Computed values

* Zn2SnO4 (P4122) doped to 3.1×10²¹ cm⁻³ with Ti on the Zn sublattice (12.5% of sites), neutral dopant in a periodic supercell, site coordinated by 6 O, undoped r2SCAN lattice parameters, without SOC: TASK on r2SCAN geometries (remark: the same calculation in HSE06 missed its lab check; dopant states pin the Fermi level, so the carrier count is an estimate) absorption-edge blueshift of the pristine host in the rigid-band approximation (RBA) at equivalent electron doping 1.518 eV, Drude effective mass of the dopant-free host with as many conduction electrons, modelled with rigid bands 0.548 m_0, unscreened plasma frequency ħω_p (rigid-band model of the undoped host, same electron density) 2.33 eV